Q: What does r2SCAN+SOC give for a (010)-oriented surface of NbMo5 intermetallic in C2/m (8.9 Å thick) (remark: doubtful: it includes the strain energy of another functional's geometry)?
A: The E_surf is 2.9 J/m^2.